Calculated properties

[DD-r2SCANH with spin-orbit coupling] Tl2PtF6 (space group Fm-3m, No. 225): E_g^dir − E_g (DD-r2SCANH) = 0.00 eV